Calculations on HfZrTiTe5S [P1] with r²SCAN+rVV10 (remark: doubtful: it includes the strain energy of another functional's geometry) yield a formation energy referenced to the R3 phases of HfZrTiS6 and HfZrTiTe6 of 8.997 meV atom⁻¹.